Computed values

| compound | symmetry | case | method | remark | result |
|---|---|---|---|---|---|
| Y4AsS3 | I4/mmm | - | GGA-PBEsol | - | density of states within about 0.2 eV of the Fermi level 0.396 states/eV per atom; shear modulus (Hill average) 53.25 GPa; Young's modulus (Hill average) 135.1 GPa; elastic constant C11 239.9 GPa; elastic constant C12 26.11 GPa; elastic constant C13 25.36 GPa |
| Ba2SrIn | P4/mmm | - | mBEEF | - | density of states within about 0.2 eV of the Fermi level 0.769 states/eV per atom; mean Fermi velocity 3.095 10⁵ m/s |
| Cr2IrAu5 | I4/mmm | - | GGA-PBEsol | - | density of states within about 0.2 eV of the Fermi level 0.657 states/eV per atom; spin polarisation near the Fermi level 71.05 %; largest spin moment on one atom 3.541 μB |
| β-MgAgSb | - | - | LDA | - | density of states within about 0.2 eV of the Fermi level 0.150 states/eV per atom |
| Ba2N2I | C2/c | - | r²SCAN | - | density of states within about 0.2 eV of the Fermi level 0.454 states/eV per atom |
| RuPt2Al4 | R-3m | -2% uniaxial strain along [0001] | HSE12s+SOC | - | density of states within about 0.2 eV of the Fermi level 0.224 states/eV per atom; energy relative to the unstrained cell 5.122 meV/atom; uniaxial stress, positive in tension -5.552 GPa |
| NiTi martensite | - | +1.2% shear strain between [100] and [010] | HSE | - | density of states within about 0.2 eV of the Fermi level 0.263 states/eV per atom; mean Fermi velocity 4.095 10⁵ m/s; energy relative to the unstrained cell 0.627 meV/atom; shear stress 1.186 GPa |
| ordered Zr1.5Ti0.5PTe2 | Pm | - | vdW-DF2 | - | density of states within about 0.2 eV of the Fermi level 0.455 states/eV per atom |
| Rh2In2Sn | P-3m1 | +3% biaxial strain in the (0001) plane | LDA | - | density of states within about 0.2 eV of the Fermi level 0.551 states/eV per atom |
| Ba2NiLi | R3m | - | vdW-DF-C09 | - | density of states within about 0.2 eV of the Fermi level 0.920 states/eV per atom; mean Fermi velocity 2.716 10⁵ m/s |
| SrCd2Sn2 | I4/mmm | - | PBEsol+D3 | - | density of states within about 0.2 eV of the Fermi level 0.432 states/eV per atom |
| InB4AsSb4 | R3m | - | BEEF-vdW | - | density of states within about 0.2 eV of the Fermi level 0.237 states/eV per atom |
| V2CGe | P63/mmc | +1.12% shear strain between [1-100] and [11-20] | r²SCAN | - | density of states within about 0.2 eV of the Fermi level 0.605 states/eV per atom; energy relative to the unstrained cell 0.418 meV/atom; shear stress 1.019 GPa |
| NbS | P-6m2 | - | OFR2 | - | density of states within about 0.2 eV of the Fermi level 0.625 states/eV per atom; mean Fermi velocity 5.560 10⁵ m/s |
| Ta2NbRu | P4/mmm | - | LDA | - | density of states within about 0.2 eV of the Fermi level 0.503 states/eV per atom; mean Fermi velocity 5.704 10⁵ m/s |
| YGa3Al2 | P-3m1 | - | HSE | - | density of states within about 0.2 eV of the Fermi level 0.192 states/eV per atom |
| 1T-TaSe2 | - | - | sX-LDA | - | density of states within about 0.2 eV of the Fermi level 0.423 states/eV per atom; mean Fermi velocity 6.385 10⁵ m/s |
| gamma''-NbNi3 | I4/mmm | -0.5% uniaxial strain along [110] | r²SCAN | - | density of states within about 0.2 eV of the Fermi level 0.395 states/eV per atom; mean Fermi velocity 4.221 10⁵ m/s; energy relative to the unstrained cell 0.264 meV/atom; uniaxial stress, positive in tension -1.413 GPa |
| NaMoCl6 | R-3 | +3% uniaxial strain along [0001], other dimensions held | LDA | - | density of states within about 0.2 eV of the Fermi level 0.744 states/eV per atom; spin polarisation near the Fermi level 93.19 %; largest spin moment on one atom 0.807 μB; energy relative to the unstrained cell 2.822 meV/atom; uniaxial stress, positive in tension 1.184 GPa |
| TaCu2In | Fm-3m | +2% biaxial strain in the (110) plane | LDA | - | density of states within about 0.2 eV of the Fermi level 0.526 states/eV per atom; mean Fermi velocity 3.261 10⁵ m/s |
| Mn2Fe3 | Fmmm | - | mBEEF | - | density of states within about 0.2 eV of the Fermi level 0.811 states/eV per atom; spin polarisation near the Fermi level 36.58 %; largest spin moment on one atom 2.457 μB |
| MgZr3Zn2NiAl2 | Amm2 | - | AM05 | - | density of states within about 0.2 eV of the Fermi level 0.355 states/eV per atom |
| Au3BiS4 | I-42m | - | HSE | - | density of states within about 0.2 eV of the Fermi level 0.422 states/eV per atom; shear modulus (Hill average) 12.04 GPa; Young's modulus (Hill average) 34.17 GPa; elastic constant C11 80.77 GPa; elastic constant C12 65.33 GPa; elastic constant C13 65.21 GPa |
| Au2Cu3AgIn2 | C222 | - | optB88-vdW | doubtful | density of states within about 0.2 eV of the Fermi level 0.313 states/eV per atom |
| Co2Fe3 | C2/m | +1.2% biaxial strain in the (001) plane | N12 | - | density of states within about 0.2 eV of the Fermi level 0.888 states/eV per atom; spin polarisation near the Fermi level -64.26 %; largest spin moment on one atom 2.510 μB; energy relative to the unstrained cell 3.202 meV/atom; mean in-plane stress, positive in tension 4.333 GPa |
| IrPt | Pmma | on the lattice of CoPt | LDA | - | density of states within about 0.2 eV of the Fermi level 1.273 states/eV per atom |
| Sc2CuIn | P4/mmm | on the lattice of Sc2AuIn | GGA-PBEsol | - | density of states within about 0.2 eV of the Fermi level 0.894 states/eV per atom; mean Fermi velocity 2.946 10⁵ m/s; Drude plasma energy (mean over directions) 3.767 eV; Drude plasma energy (in the basal plane) 3.887 eV; Drude plasma energy (along c) 3.515 eV; resistivity times mean free path, ρλ (mean over directions) 13.48 10⁻¹⁶ Ω m² |
| CrB | Cmcm | +3.6% shear strain between [100] and [010] | HSE | - | density of states within about 0.2 eV of the Fermi level 0.412 states/eV per atom; mean Fermi velocity 4.957 10⁵ m/s; energy relative to the unstrained cell 8.156 meV/atom; shear stress 9.069 GPa |
| MgCu4In | F-43m | on the lattice of YCu4In | LDA | - | density of states within about 0.2 eV of the Fermi level 0.476 states/eV per atom |
| ordered Ta0.5Nb0.5Mo | Fm-3m | - | rMS-RPBEl | doubtful | density of states within about 0.2 eV of the Fermi level 0.615 states/eV per atom |
| Pt2Cu3 | R-3m | - | LDA (VWN) | - | density of states within about 0.2 eV of the Fermi level 0.368 states/eV per atom |
| Sc4In2AsTe | Cmmm | - | optB88-vdW | - | density of states within about 0.2 eV of the Fermi level 0.690 states/eV per atom |